Compound & Case & Theory & Remark & Result \\
\hline
C dangling bond (backed by three Si, a C adatom over a second-layer C) with added F near the interface of SiO2 on the polar faces of 4H-SiC (model 2) & depth 0.4 Å in a-SiO2 from interface 1, on Si-face 4H-SiC (0001) & HISS & one site in one model; the site was built around H, so may be tight; a lower structure may be missing; not checked against measurements & ΔE_pass (molecular F2 reference, EF at 4H-SiC midgap, negative if exothermic) -3.08 eV; HF-based passivation reaction energy with 1/2 H2 by-product (negative if exothermic), Fermi energy at mid-gap of 4H-SiC -0.04 eV \\
a P vacancy with added F near the interface of pseudomorphic In0.5Ga0.5As on InP(001) & 2.3 Å into the InP from interface 1 & HISS & one site in one model; not checked against measurements & passivation reaction energy Er (products minus reactants) using F2 molecules as the reference, with the Fermi level halfway between the In0.5Ga0.5As band edges -4.21 eV; passivation reaction energy (negative if exothermic) from HF, releasing 1/2 H2, Fermi level at mid-gap of In0.5Ga0.5As -1.17 eV \\
an O vacancy with added 2 F near the interface of Al-doped HfO2/SiO2 on Si(001) & 0.5 Å into the amorphous SiO2 from interface 2, the first interface of SiO2 with HfO2 & DFT-r2SCAN & one site in one model; not checked against measurements & reaction energy ΔE for passivation with a reservoir of F2 molecules (Fermi level in the middle of the silicon band gap, negative when exothermic) -8.79 eV; passivation reaction energy (negative if exothermic) from 2 HF, releasing H2 (Fermi level at mid-gap of Si) -3.15 eV \\
defect complex of N_O and F near the interface of amorphous HfO2 on amorphous In2O3 & d_int = 0.6 Å (in a-In2O3, from interface #1) & HISS & one site in one model; includes a wider rearrangement of the stack; an unsure charge correction; the defect moves or rebonds away from this site; its depth differs with its charge; not checked against measurements & energy change on passivation, atoms exchanged with F2 molecules, Fermi level at midgap of amorphous In2O3 (negative if exothermic) -2.61 eV; reaction energy for passivating the defect with HF and liberating 1/2 H2, Fermi level at the middle of the amorphous In2O3 band gap (exothermic negative) 0.43 eV \\
oxygen vacancy with 2 incorporated fluorine atoms near the interface of monoclinic HfO2(001) on amorphous SiO2 & 5.9 Å from interface 1 in m-HfO2 & HISS & one site in one model; its depth differs with its charge; not checked against measurements & passivation reaction energy (negative if exothermic) exchanging atoms with F2 molecules (Fermi level at mid-gap of monoclinic HfO2) -8.13 eV; passivation reaction energy (negative if exothermic) from 2 HF, releasing H2 (Fermi level at mid-gap of monoclinic HfO2) -2.05 eV \\
•N≡Si2Ga dangling bond with an added F, near the interface of Si3N4 on polar-face Al0.25Ga0.75N & 1.3 Å into amorphous Si3N4 from interface 1 (metal-polar Al0.25Ga0.75N(0001)/Si3N4) & DFT-r2SCAN & one site in one model; the site was built around H, so may be tight; a lower structure may be missing; the passivant doesn't stay bonded at the defect; the defect moves or rebonds away from this site; not checked against measurements & passivation reaction energy Er (products minus reactants) using F2 molecules as the reference, with the Fermi level halfway between the Al0.25Ga0.75N band edges -2.28 eV; passivation reaction energy (negative if exothermic) from HF, releasing 1/2 H2, Fermi level at mid-gap of Al0.25Ga0.75N 0.53 eV \\
a Si dangling bond (backed by three O) with added F near the interface of nitrided SiO2 on Si(110) & 6.1 Å into the amorphous SiO2 from interface 1 & HISS & one site in one model; the site was built around H, so may be tight; a lower structure may be missing; not checked against measurements & reaction energy ΔE for passivation with a reservoir of F2 molecules (Fermi level in the middle of the silicon band gap, negative when exothermic) -6.43 eV; ΔE_rxn for passivation (HF in, 1/2 H2 out, EF at Si midgap, neg. = exothermic) -3.39 eV \\
defect complex of C_O and F near the interface of amorphous SiO2 on amorphous InGaZnO4 & d_int = 1.7 Å (in a-InGaZnO4, from interface #1) & DFT-HSE06 & one site in one model; includes a wider rearrangement of the stack; an unsure charge correction; its depth differs with its charge; not checked against measurements & energy change on passivation, atoms exchanged with F2 molecules, Fermi level at midgap of amorphous InGaZnO4 (negative if exothermic) -1.56 eV; reaction energy for passivating the defect with HF and liberating 1/2 H2, Fermi level at the middle of the amorphous InGaZnO4 band gap (exothermic negative) 1.34 eV \\
•As≡Ga3 dangling bond with an added F, near the interface of HfO2 on GaAs(110) & 1.1-Å depth in GaAs relative to interface 2, where the lower (110) face of GaAs meets HfO2 & DFT-HSE06 & one site in one model; the site was built around H, so may be tight; a lower structure may be missing; the passivant doesn't stay bonded at the defect; the defect moves or rebonds away from this site; its depth differs with its charge; not checked against measurements & passivation reaction energy Er (products minus reactants) using F2 molecules as the reference, with the Fermi level halfway between the GaAs band edges -4.20 eV; passivation reaction energy (negative if exothermic) from HF, releasing 1/2 H2, Fermi level at mid-gap of GaAs -1.30 eV \\
a Si dangling bond (backed by three N) with added F near the interface of Si3N4 on GaN(1-100) & 5.0 Å into the amorphous Si3N4 from interface 2 & DFT-HSE06 & one site in one model; the site was built around H, so may be tight; a lower structure may be missing; not checked against measurements & passivation reaction energy Er (products minus reactants) using F2 molecules as the reference, with the Fermi level halfway between the GaN band edges -3.40 eV; passivation reaction energy (negative if exothermic) from HF, releasing 1/2 H2, Fermi level at mid-gap of GaN -0.50 eV \\
Ge dangling bond (backed by three Si) with added F near the interface of SiO2 on relaxed Si0.75Ge0.25(001) & Si0.75Ge0.25 side of interface 2, d = 0.6 Å & DFT-HSE06 & one site in one model; the site was built around H, so may be tight; a lower structure may be missing; not checked against measurements & passivation reaction energy Er (products minus reactants) using F2 molecules as the reference, with the Fermi level halfway between the Si0.75Ge0.25 band edges -3.77 eV; passivation reaction energy (negative if exothermic) from HF, releasing 1/2 H2, Fermi level at mid-gap of Si0.75Ge0.25 -0.87 eV \\
Ge_3≡Ge• + F near the GeO2/Ge(001) interface & depth in Ge = 0.8 Å, relative to interface 1 & HISS & one site in one model; the site was built around H, so may be tight; a lower structure may be missing; not checked against measurements & reaction energy ΔE for passivation with a reservoir of F2 molecules (Fermi level in the middle of the germanium band gap, negative when exothermic) -3.63 eV; ΔE_rxn for passivation (HF in, 1/2 H2 out, EF at Ge midgap, neg. = exothermic) -0.59 eV \\
an O vacancy with added F near the interface of amorphous La2O3 on amorphous HfO2 & 0.5 Å into the amorphous HfO2 from interface 1 & HISS & one site in one model; a lower structure may be missing; not checked against measurements & energy change on passivation, atoms exchanged with F2 molecules, Fermi level at midgap of amorphous La2O3 (negative if exothermic) -4.95 eV; reaction energy for passivating the defect with HF and liberating 1/2 H2, Fermi level at the middle of the amorphous La2O3 band gap (exothermic negative) -1.91 eV \\